Formula & System & Theory & Remark & Result \\
\hline
OH-terminated α-quartz SiO$_2$(0001) with 9.7 geminal OH groups per nm² & ordered monolayer of the silanetriol C12H25F3O3Si (O-H* + R-Si(OH)3 → O-Si(OH)2R* + H2O, R = 12,12,12-trifluorododecyl) & BEEF-vdW on rev-vdW-DF2 geometries & not checked against measurements; the silanes aren't cross-linked; a small difference, which magnifies errors; at one density or more, includes a rearrangement of the surface & reaction energy per additional molecule as coverage goes from 3.25 to 4.87 nm⁻² (negative if favourable) -0.1 eV \\
clean Ru(0001) surface & inhibitor layer of iodoethane (bound by EtI → C2H4* + I* + ½ H2), 1.57 nm² surface unit cell & r2SCAN+rVV10 & this method missed its lab check on layers' densities and losses; the first product reacted further & incremental reaction energy per molecule from 0 to 0.6 molecules per nm² -3.25 eV; incremental reaction energy per molecule from 0.6 to 1.3 molecules per nm² -3.15 eV; incremental reaction energy per molecule from 1.3 to 1.9 molecules per nm² -3.05 eV; incremental reaction energy per molecule from 1.9 to 2.5 molecules per nm² -3.04 eV; incremental reaction energy per molecule from 2.5 to 3.2 molecules per nm² -0.77 eV \\
bare Cu(111) surface & ordered monolayer of the carboxylic acid C7H5F9O2 (R-COOH → RCOO* + ½ H2, R = 1H,1H,2H,2H-perfluorohexyl) & rev-vdW-DF2 & not checked against measurements; a small difference, which magnifies errors & reaction energy per additional molecule as coverage goes from 2.60 to 3.04 nm⁻² (negative if favourable) -1.7 eV; reaction energy per additional molecule as coverage goes from 3.04 to 3.64 nm⁻² (negative if favourable) -1.0 eV \\
bare Mo(110) surface & ordered monolayer of the amine C10H6F17N (R-NH2 → RNH2*, R = 1H,1H,2H,2H-perfluorodecyl) & r2SCAN+rVV10 on rev-vdW-DF2 geometries & not checked against measurements; a small difference, which magnifies errors & reaction energy per additional molecule as coverage goes from 2.38 to 2.86 nm⁻² (negative if favourable) -2.1 eV; reaction energy per additional molecule as coverage goes from 2.86 to 3.58 nm⁻² (negative if favourable) -1.5 eV \\
bare (101)-oriented anatase TiO$_2$ substrate & ordered monolayer of the carboxylic acid C19H38O2 (R-COOH → RCOO* + H*, R = octadecyl, H* on a surface anion) & BEEF-vdW on rev-vdW-DF2 geometries & not checked against measurements; a small difference, which magnifies errors & reaction energy per additional molecule as coverage goes from 2.58 to 3.45 nm⁻² (negative if favourable) -2.0 eV; reaction energy per additional molecule as coverage goes from 3.45 to 5.17 nm⁻² (negative if favourable) -1.8 eV \\
bare C54-TiSi2(001) & inhibitor layer of butylphosphonic acid (bound by BuPO3H2 → PC4H10O3* + H*), 1.57 nm² cell & RPBE//r2SCAN+rVV10 & r2SCAN+rVV10 missed its lab check on layers' densities and losses; sensitive to the site; the slab has a lower form & incremental reaction energy per molecule from 3.8 to 4.5 molecules per nm² 1.82 eV \\
bare (111) surface of Cu$_2$O & ordered monolayer of the sulfonic acid C12H26O3S (R-SO3H → RSO3* + H*, R = dodecyl, H* on a surface anion) & optB88-vdW on rev-vdW-DF2 geometries & not checked against measurements; a non-stoichiometric surface may be more stable; a small difference, which magnifies errors; at one density or more, not every molecule is bonded to the surface; at one density or more, protons moved, so the layer isn't quite the equation's product; at one density or more, includes a rearrangement of the surface & reaction energy per additional molecule as coverage goes from 3.23 to 4.84 nm⁻² (negative if favourable) -2.2 eV \\
Si(100)-(2×1):H with one H per dimer atom & inhibitor layer of butylphosphonic acid (bound by BuPO3H2 + H* → PC4H10O3* + H2), 1.18 nm² surface unit cell & rev-vdW-DF2//r2SCAN+rVV10 & r2SCAN+rVV10 missed its lab check on layers' densities and losses; this layer may not form & incremental reaction energy per molecule from 5.1 to 5.9 molecules per nm² 1.35 eV \\
HfO$_2$(001) (monoclinic, clean surface) & ordered monolayer of the amine C6H7N (R-NH2 → RNH2*, R = phenyl) & rev-vdW-DF2 & not checked against measurements; a small difference, which magnifies errors; at one density or more, includes a rearrangement of the surface & reaction energy per additional molecule as coverage goes from 2.53 to 3.79 nm⁻² (negative if favourable) -1.4 eV \\
bare wurtzite ZnO(10-10) & ordered monolayer of the phosphonic acid C4H11O3P (R-PO(OH)2 → RPO3H* + H*, R = butyl, H* on a surface anion) & r2SCAN+rVV10 on rev-vdW-DF2 geometries & not checked against measurements; a small difference, which magnifies errors; at one density or more, protons moved, so the layer isn't quite the equation's product & reaction energy per additional molecule as coverage goes from 2.39 to 2.98 nm⁻² (negative if favourable) -3.4 eV \\
clean W(110) surface & inhibitor layer of aniline (bound by aniline → C6H6N* + ½ H2), 1.48 nm² surface unit cell & RPBE//r2SCAN+rVV10 & r2SCAN+rVV10 missed its lab check on layers' densities and losses & incremental reaction energy per molecule from 0 to 0.7 molecules per nm² -0.77 eV; incremental reaction energy per molecule from 0.7 to 1.3 molecules per nm² -0.90 eV \\
bare Pt(111) & inhibitor layer of trimethoxy(propyl)silane (bound by Si(nPr)(OMe)3 → SiC6H15O3* + ½ H2), 1.67 nm² cell & r2SCAN+rVV10 & this method missed its lab check on layers' densities and losses & incremental reaction energy per molecule from 0 to 0.6 molecules per nm² -1.28 eV; incremental reaction energy per molecule from 0.6 to 1.2 molecules per nm² -1.06 eV; incremental reaction energy per molecule from 1.2 to 1.8 molecules per nm² -0.97 eV; incremental reaction energy per molecule from 1.8 to 2.4 molecules per nm² 0.34 eV \\
bare TiN(100) slab & inhibitor layer of acetylacetone (enol) (bound by Hacac → C5H7O2* + ½ H2), 1.78 nm² surface unit cell & RPBE//r2SCAN+rVV10 & r2SCAN+rVV10 missed its lab check on layers' densities and losses; its electronic state is in doubt & incremental reaction energy per molecule from 0 to 0.6 molecules per nm² -0.86 eV; incremental reaction energy per molecule from 0.6 to 1.1 molecules per nm² -0.82 eV; incremental reaction energy per molecule from 1.1 to 1.7 molecules per nm² -0.81 eV; incremental reaction energy per molecule from 1.7 to 2.2 molecules per nm² -0.81 eV; incremental reaction energy per molecule from 2.2 to 2.8 molecules per nm² -0.23 eV; incremental reaction energy per molecule from 2.8 to 3.4 molecules per nm² 0.89 eV \\
bare α-Al$_2$O$_3$(0001) slab & ordered monolayer of the thiol C10H5F17S (R-SH → RS* + H*, R = 1H,1H,2H,2H-perfluorodecyl, H* on a surface anion) & BEEF-vdW on rev-vdW-DF2 geometries & not checked against measurements; a small difference, which magnifies errors & reaction energy per additional molecule as coverage goes from 2.56 to 3.41 nm⁻² (negative if favourable) -1.6 eV \\
a-Si$_3$N$_4$ with 4.3 NH$_2$/nm² and 4.3 NH/nm² & inhibitor layer of dichlorodimethylsilane (bound by SiMe2Cl2 + H* → SiC2H6Cl* + HCl), 1.16 nm² surface unit cell & rev-vdW-DF2//r2SCAN+rVV10 & r2SCAN+rVV10 missed its lab check on layers' densities and losses; one patch of a glass that a learned potential made; the slab has a lower form & incremental reaction energy per molecule from 0 to 0.9 molecules per nm² -0.19 eV; incremental reaction energy per molecule from 0.9 to 1.7 molecules per nm² 0.01 eV; incremental reaction energy per molecule from 1.7 to 2.6 molecules per nm² 0.30 eV; incremental reaction energy per molecule from 2.6 to 3.4 molecules per nm² 0.90 eV \\
bare (10$\bar{1}$0) surface of GaN & ordered monolayer of the thiol C12H26S (R-SH → RS* + H*, R = dodecyl, H* on a surface anion) & rev-vdW-DF2 & not checked against measurements; a small difference, which magnifies errors & reaction energy per additional molecule as coverage goes from 2.43 to 3.04 nm⁻² (negative if favourable) -3.9 eV; reaction energy per additional molecule as coverage goes from 3.04 to 4.06 nm⁻² (negative if favourable) -3.7 eV \\
bare Co(0001) surface & ordered monolayer of the thiol C12H23F3S (R-SH → RS* + ½ H2, R = 12,12,12-trifluorododecyl) & optB88-vdW on rev-vdW-DF2 geometries & not checked against measurements; a small difference, which magnifies errors & reaction energy per additional molecule as coverage goes from 3.17 to 3.81 nm⁻² (negative if favourable) -2.3 eV; reaction energy per additional molecule as coverage goes from 3.81 to 4.76 nm⁻² (negative if favourable) -3.4 eV \\
bare Ta(110) surface & ordered monolayer of the thiol C8H18S (R-SH → RS* + ½ H2, R = octyl) & r2SCAN+rVV10 on rev-vdW-DF2 geometries & not checked against measurements; a small difference, which magnifies errors & reaction energy per additional molecule as coverage goes from 3.72 to 4.35 nm⁻² (negative if favourable) -3.3 eV; reaction energy per additional molecule as coverage goes from 4.35 to 5.21 nm⁻² (negative if favourable) -2.6 eV \\
native cobalt oxide, modelled as wurtzite CoO(0001) with 5.7 bridging OH/nm² & inhibitor layer of acetic acid (bound by AcOH + OH* → C2H3O2* + H2O), 1.40 nm² surface unit cell & r2SCAN+rVV10 & this method missed its lab check on layers' densities and losses & incremental reaction energy per molecule from 4.3 to 5 molecules per nm² -1.04 eV; incremental reaction energy per molecule from 5 to 5.7 molecules per nm² -0.92 eV \\
bare monoclinic WO3(001) & ordered monolayer of the carboxylic acid C11H5F17O2 (R-COOH → RCOO* + H*, R = 1H,1H,2H,2H-perfluorodecyl, H* on a surface anion) & rev-vdW-DF2 & not checked against measurements; a small difference, which magnifies errors; at one density or more, protons moved, so the layer isn't quite the equation's product & reaction energy per additional molecule as coverage goes from 1.84 to 3.69 nm⁻² (negative if favourable) -2.0 eV \\
ZrO$_2$($\bar{1}$11) (monoclinic, clean surface) & ordered monolayer of the carboxylic acid C13H26O2 (R-COOH → RCOO* + H*, R = dodecyl, H* on a surface anion) & r2SCAN+rVV10 on rev-vdW-DF2 geometries & not checked against measurements; a small difference, which magnifies errors & reaction energy per additional molecule as coverage goes from 2.25 to 4.51 nm⁻² (negative if favourable) -2.6 eV \\
(0001) facet of hexagonal La$_2$O$_3$ bearing 10.0 hydroxyl (OH) groups per square nanometer & inhibitor layer of butanethiol (bound by BuSH + OH* → C4H9S* + H2O), 1.20 nm² surface unit cell & optB88-vdW//r2SCAN+rVV10 & r2SCAN+rVV10 missed its lab check on layers' densities and losses; the slab has a lower form & incremental reaction energy per molecule from 5 to 5.8 molecules per nm² 0.05 eV; incremental reaction energy per molecule from 5.8 to 6.7 molecules per nm² 1.17 eV \\